A (111) slab of K2Te in Fm-3m (4.8 Å slab) was studied in PET-OMAD-S+D3(BJ) (machine-learned potential), where its surface energy σ equals 0.3 J m⁻².

Within SevenNet-0 (machine-learned potential), a (110) slab of ZnO in F-43m (6.5 Å slab) is found to have a surface energy σ of 0.9 J m⁻².